Simulation summary

With r2SCAN with HSE06 band edges, we obtain for Ti on Ga's site in zinc-blende GaP (F-43m) (remark: this method missed its lab check on levels) a zero phonon line (electron capture at charge +1) of 1.43 eV, a relaxation energy (electron capture at charge +1) of 0.13 eV, a mean phonon energy (electron capture at charge +1) of 33 meV, a lower bound on the Huang Rhys factor (electron capture at charge +1) of 4.0, a classical barrier to nonradiative capture (electron capture at charge +1) of 3.19 eV and an emission width at 300 K (electron capture at charge +1) of 0.21 eV.

With ωB97M-V without VV10//ωB97X-D3(BJ), we obtain for gaseous HfCl3(NH2) (name: amidotrichlorohafnium) a dipole moment of 2.59 D.

Calculations on the reaction O-H* + Ru(tmm)(CO)3 → O-Ru(CO)3(tmm·H)* (Ru(tmm)(CO)3 = tricarbonyl(trimethylenemethane)ruthenium) at a full inhibitor layer of (tert-butyl)(dimethylamino)dimethylsilane (bound by SiMe2(tBu)(NMe2) + H* → SiC6H15* + C2H7N; 2.1 per nm²) on amorphous SiO2 with 4.1 OH per nm² (1.45 nm² cell) with rev-vdW-DF2//r2SCAN+rVV10 (remark: not checked against measurements; one patch of a glass that a learned potential made; the slab has a lower form) yield a reaction energy (from the separated reactants to the adsorbed products) of 0.50 eV.

Calculations on the reaction SiH3CH3(g) → SiH3* + CH3* (dissociative adsorption) at neighbouring atoms of two dimers in one row (bare Si and bare Si) on otherwise H-covered Si(001)-2×1 (2.36 nm² cell) with RPBE//r2SCAN+rVV10 (remark: r2SCAN+rVV10 missed its lab check on barriers) yield an activation barrier (from the adsorbed state) of 1.05 eV, a transition-state energy (relative to the separated reactants) of 1.13 eV, a reverse barrier of 3.10 eV and an overall barrier (largest rise from any state to a later one) of 1.13 eV.

Calculations on loss of one H atom from adsorbed CH3C(CH)OH to the surface, forming CH3C(CH)O* and H*, on Al-terminated RuAl(100) with RPBE//rev-vdW-DF2 (remark: not checked against measurements) yield a reaction energy (each species adsorbed separately) of -0.98 eV.

Calculations on a P atom occupying an Al lattice site in sapphire (Al2O3) (charge -1, spin 1/2, about C3 symmetry, nucleus: O with 4 Al at 1.87 to 1.98 Å, 2.9 Å from the atom with the most spin, mean of 3 alike) with hybrid DFT (HSE06) yield an isotropic ¹⁷O hyperfine coupling a of -14.5 MHz, an axial ¹⁷O hyperfine coupling b (A∥ = a + 2b) of -3.12 MHz, a quadrupole coupling eQVzz/h of ¹⁷O of 2.30 MHz, a field-gradient asymmetry η of 0.41, a net spin on the atom (in its Voronoi cell) of 0.029 electrons and a net s spin on the atom (in its PAW sphere) of 0.002 electrons.

With DD-RSH-CAM, we obtain for a La atom occupying a W lattice site in tungstenite (WS2) (P63/mmc) (remark: not converged with the cell's size; less sure for a partly filled d or f shell; a charge may not be stable; this method missed its lab check) a transition level above valence band (-2/-3) of 1.48 eV and a transition level below conduction band (-2/-3) of 0.13 eV.

Calculations on H-free amorphous silicon oxycarbide (9% C) with one extra Zn atom (total charge 0, sample mean over the set of cells) with r2SCAN+rVV10 on r2SCAN geometries (remark: not checked against measurements; the glass is a bond-switching model; a lower path may be missing) yield a barrier to migrate 10 Å from its lowest site of 1.59 eV.

With r2SCAN + a Boltzmann size-effect model, we obtain for NiB (Cmcm) ((010) top surface, current in that plane and perpendicular to [100], single crystal with fully diffuse surfaces) (remark: not checked against measurements; its bulk resistivity comes from a calculation that missed its lab check) a thin-film resistivity at 295 K (5 nm thick) of 17.5 μΩ cm, a thin-film resistivity at 295 K (10 nm thick) of 12.9 μΩ cm and a thin-film resistivity at 295 K (20 nm thick) of 10.4 μΩ cm.

Calculations on the gas-phase reaction RuO4 + SiH3OH → RuO3(OSiH3)(OH) (second reactant: a molecular model of a lone silanol, in its smallest model; surface modeled: silica) with ωB97X-D3(BJ) (remark: a species has a lower, rearranged form) yield a reaction entropy at 298 K and 1 bar of -159.1 J/(mol K) and a zero-point contribution to the reaction enthalpy of 9.3 kJ/mol.

With scalar-relativistic r2SCAN, we obtain for an isolated neutral Si–Ir atom pair (lowest-lying state found, unrestricted orbitals) a net number of unpaired spins (2 Å apart) of 1.

With DD-PBE0 on HSE06 geometries, we obtain for Ni on Hf's site in monoclinic HfO2 (P21/c) (charge 0, spin 1, about C1 symmetry, nucleus: O with 1 Ni at 2.08 Å and 3 Hf at 2.09 to 2.20 Å, 2.08 Å from the atom with the most spin) (remark: the ground state is unsure) an isotropic ¹⁷O hyperfine coupling a of -27.3 MHz, an axial ¹⁷O hyperfine coupling b (A∥ = a + 2b) of -6.49 MHz, a quadrupole coupling eQVzz/h of ¹⁷O of -1.87 MHz and a net spin on the atom (in its Voronoi cell) of 0.074 electrons.

Calculations on solid Ga2(OtBu)6 (molecular crystal, space group P-1, 1 formula unit per primitive cell, hypothetical packing copied from the In analogue, an ordered model of a disordered crystal) with rev-vdW-DF2 yield a mean Ga-O bond length of 1.876 Å, a shortest intermolecular H-H contact of 2.27 Å, a shortest intermolecular C-H contact of 2.89 Å and a shortest intermolecular C-C contact of 3.75 Å.

With rev-vdW-DF2, we obtain for C-covered tetragonal MoSi2(112) surface with Si termination (atomic C adlayer) (in-plane cell area 1.24 nm²) a work function (0.8 per nm²) of 4.67 eV and a mean Bader charge per adsorbate (0.8 per nm²) of -1.96 e.

With PBEsol ΔSCF on HSE06 geometries, we obtain for an O atom (bonded to 1 Si at 1.67 Å and 2 Al at 1.79 to 2.00 Å; 3.0 Å into the amorphous Al2SiO5 from the interface at the N face (000-1) of GaN) in a stack of Al2SiO5/GaN(0001) interface (remark: atoms' shifts narrowly missed their lab check; one small model of the interface) a core-level O 1s binding-energy shift (relative to the mean line inside the amorphous Al2SiO5) of 0.05 eV, an initial-state part of the O 1s shift (relative to the mean line inside the amorphous Al2SiO5) of 0.14 eV and a final-state (screening) part of the O 1s shift (relative to the mean line inside the amorphous Al2SiO5) of -0.09 eV.

Calculations on wurtzite ZnO doped with 25% Be on the cation sites ((0001) film, -2% epitaxial strain, one Zn36Be12O48 SQS supercell, single-domain state) with DFT (r2SCAN) (remark: not checked against measurements; linear only in small strains) yield a piezoelectric constant e33 of 0.60 C/m², a piezoelectric constant e31 of -0.85 C/m², a piezoelectric constant e15 of -0.53 C/m² and a piezoelectric constant e31,f of a clamped film of -1.10 C/m².

With hybrid DFT (HSE06), we obtain for V_O + N near the interface of a-Al2O3 on a-InGa3Zn2O8 (at a depth of 0.7 Å in amorphous Al2O3 from interface 1) (remark: one site in one model) a net spin moment (charge state 0) of 1 μB, a length of the N atom's shortest bond, to Al (charge state 0) of 1.848 Å, an intrinsic atomic orbital (IAO) charge of the N atom (charge state 0) of -0.77 e and a largest Hirshfeld spin of one atom, on N (charge state 0) of 0.72 μB.

Calculations on the gas-phase dissociative electron attachment e⁻ + N2H2 → N2H + H⁻ (parent molecule: diazene) with B2GP-PLYP-D3(BJ)//ωB97X-D3(BJ) (remark: not checked against measurements) yield a thermochemical threshold energy at 0 K of 2.02 eV.

With transition-state theory on HSE06-D3(BJ)//r2SCAN+rVV10, we obtain for tetrakis(tert-butoxo)hafnium adsorbed on AlN(0001), with NH2 on three in four of the top Al atoms and NH3 on the rest (1.00 nm² cell, gas at 10 Pa) (remark: not checked against measurements; crowded by its periodic images; the polar slab has an unscreened field) a log10 of the equilibrium fractional coverage by the intact molecule, ignoring reactions (250 °C) of -5.0.

With LAK on r2SCAN geometries, we obtain for an O atom (bonded to 1 In and 2 Ga; 3.45 Å from the defect) at an O vacancy (charge +2; the missing O was bonded to 1 In, 1 Ga and 1 Zn; nearest metals In at 2.4 Å, Zn at 2.5 Å, Ga at 3.0 Å, Ga at 3.4 Å and Zn at 3.8 Å) in amorphous InGaZnO4 of low density (4.75 g/cm³) (remark: such values missed their lab check; a learned potential made the glass; includes a lasting rearrangement of the glass) a quadrupole coupling C_Q of ¹⁷O of 4.87 MHz.

With r2SCAN-D4//PBE0-D3(BJ), we obtain for the gas-phase reaction Cu(hfac)2(SMe2) → Cu(hfac)2 + Me2S (hfac: hexafluoroacetylacetonato) (remark: this method missed its lab check) a bond dissociation enthalpy at 298 K of 54.5 kJ/mol.

With PBEsol + Boltzmann transport, we obtain for hcp Ru(10-10) roughened by 0.25 monolayer of its own atoms on random lattice sites (mean of 2 samples, cut with its top layer 0.78 Å above the next, 92 Å² surface cell) (remark: the same calculation in r2SCAN missed its lab check) a diffuseness 1 - p of electron scattering (share of drift momentum lost, 0 if specular) of 0.847, an added resistivity times thickness per surface of a thick film (averaged over current directions) of 5.74 μΩ cm nm, an added resistivity times thickness per surface of a thick film (current along [1-210]) of 7.79 μΩ cm nm and an added resistivity times thickness per surface of a thick film (current along [0001]) of 3.70 μΩ cm nm.

With B2GP-PLYP-D3(BJ)//ωB97X-D3(BJ), we obtain for gaseous RuH2F⁺ (quintet, rearranged, cation of: fluorodihydridoruthenium) an electronic energy of the triplet relative to the quintet of 0.37 eV.

With r2SCAN + a Boltzmann size-effect model, we obtain for L12 HfIr3 ((111) single crystal, in-plane transport perpendicular to [10-1], fully diffuse surface scattering (p = 0)) (remark: not checked against measurements; its bulk resistivity comes from a calculation that missed its lab check) a square-wire resistivity at 295 K (5 nm wide) of 27.6 μΩ cm, a square-wire resistivity at 295 K (10 nm wide) of 19.1 μΩ cm and a square-wire resistivity at 295 K (20 nm wide) of 14.8 μΩ cm.

With transition-state theory on optB88-vdW//r2SCAN+rVV10, we obtain for the reaction GeH4 → GeH3* + H* on dimerized (100) face of Si0.5Ge0.5 (2×1 reconstruction, every dimer atom singly Cl-terminated) (cell footprint 1.22 nm², gas pressure set to 10 Pa) (remark: r2SCAN+rVV10 missed its lab check on sticking probabilities; one random arrangement of the alloy; with estimated vibrations) a log10 of the rate constant of the reaction from the adsorbed state in s⁻¹ (250 °C) of -4.6.

Calculations on the reaction Ru(EtCp)(NC4H4) → Ru(NC4H4)* + EtCp* (Ru(EtCp)(NC4H4) = (ethylcyclopentadienyl)(pyrrolyl)ruthenium) on hydroxylated monoclinic ZrO2(-111) facet bearing 4.5 bridging OH groups per square nanometer (A = 1.33 nm² per cell) with HSE06-D3(BJ)//r2SCAN+rVV10 (remark: not checked against measurements) yield a reaction energy (from the separated reactants to the adsorbed products) of 0.93 eV.

With PBEsol ΔSCF on HSE06 geometries, we obtain for an N atom (bonded to 1 H at 1.01 Å and 3 Si at 1.77 to 2.02 Å; 2.6 Å from the defect's centre; 3.0 Å into the amorphous Si3N4 from the interface) at an N dangling bond (backed by two Si) (charge -1; 1.3 Å into the amorphous Si3N4 from the interface) in a stack of atomistic model 2 of a layer of SiO2 on top of Si3N4 (remark: atoms' shifts narrowly missed their lab check; one small model of the interface) a core-level N 1s binding-energy shift (relative to the same atom without the defect) of -0.28 eV, an initial-state part of the N 1s shift (relative to the same atom without the defect) of -0.12 eV and a final-state (screening) part of the N 1s shift (relative to the same atom without the defect) of -0.16 eV.

Calculations on the gas-phase dissociative ionization e⁻ + SiCl2(OMe) → SiCl(OMe)⁺ + Cl + 2 e⁻ with PBE0-D3(BJ)//ωB97X-D3(BJ) (remark: not checked against measurements) yield a thermochemical threshold energy at 0 K of 11.83 eV.

With PBEsol ΔSCF on HSE06 geometries, we obtain for an O atom (bonded to 1 H at 0.97 Å, 1 Si at 1.65 Å and 1 In at 2.30 Å; bonded to the added H; 1.0 Å into the amorphous SiO2 from the interface) at interstitial H (charge +1; 1.8 Å into the amorphous SiO2 from the interface) in a stack of a-SiO2/a-InGaZnO4 stack (remark: atoms' shifts narrowly missed their lab check; one small model of the interface; includes a wider rearrangement of the stack; includes this model's interface dipole) a core-level O 1s binding-energy shift (relative to the mean line inside the amorphous InGaZnO4 without the defect) of 2.16 eV, an initial-state part of the O 1s shift (relative to the mean line inside the amorphous InGaZnO4 without the defect) of 0.64 eV and a final-state (screening) part of the O 1s shift (relative to the mean line inside the amorphous InGaZnO4 without the defect) of 1.52 eV.

Calculations on the vacancy–vacancy complex (Va_O–Va_Sr) in tetragonal SrTiO3 (I4/mcm) (charge +1, spin 1/2, on the O site with 4 Sr and 2 Ti at a mean 2.49 Å, about C1 symmetry, nucleus: Sr with 12 O at 2.64 to 2.96 Å, 2.94 Å from the atom with the most spin) with hybrid DFT (HSE06) (remark: this charge is never the stable one; some of the distortion may be the host's own; the isotropic part lacks core polarization) yield an isotropic ⁸⁷Sr hyperfine coupling a of 2.26 MHz and an axial ⁸⁷Sr hyperfine coupling b (A∥ = a + 2b) of 0.16 MHz.

Calculations on the S adatom at the Se surface of suspended single-layer Janus 2H-MoSSe with rev-vdW-DF2 (remark: not checked against measurements) yield a binding energy of the free neutral atom to the sheet (positive if bound) of 1.84 eV.

With r2SCAN-D4//ωB97X-D3(BJ), we obtain for gaseous YMe2(OH) (name: hydroxodimethylyttrium) (remark: not checked against measurements) a vertical ionization energy of 7.82 eV, an adiabatic ionization energy of 7.44 eV, a vertical electron affinity of 0.53 eV, an adiabatic electron affinity of 0.74 eV and an anion vertical detachment energy of 0.77 eV.